HSE06-D3(BJ)//r2SCAN+rVV10 with a CCSD(T) cluster correction run on α-quartz SiO2(10-10) with 7.6 vicinal silanols per nm², etch step (*O)2SiF2 + HF(g) → (*O)SiF3 + *OH (HF breaking the Si-O back bond; once the site has reacted with 1 HF), 1.31 nm² cell (remark: not checked against measurements) finished: energy of adsorption before reaction (negative = favourable) = -0.70 eV, product energy relative to the separated reactants = -0.23 eV
RPBE//r2SCAN+rVV10 run on Si(100)-2×1 slab with the dangling bond of every dimer atom saturated by one H, reaction Si-H* + AlMe3 → Si-Me* + AlHMe2 (ligand's swap with surface hydrogen), simulation cell of area 1.18 nm² (remark: not checked against measurements) finished: pre-reaction adsorption energy (negative = energetically favorable) = 0.22 eV, E_rxn (non-interacting reactants to non-interacting products) = 0.15 eV, reaction energy ΔE at the best site sampled, with reactants and products at infinite separation = 0.10 eV, ΔE (separated reactants → adsorbed products, before desorption) = 0.55 eV, gaseous product desorption energy = -0.40 eV